Within DD-PBE0 on HSE06 geometries, Tc on Ga's site in InGaZnO4 (P2/m) (Ga and Zn ordered in rows, charge +3, spin 1/2, about Cs symmetry, nucleus: Tc with 5 O at 1.76 to 2.11 Å, part of the defect and with the most spin) (remark: transition-metal guests' couplings missed their lab check; the orbital term is left out, and may be large) is found to have an axial ⁹⁹Tc hyperfine coupling b (A∥ = a + 2b) of -127 MHz.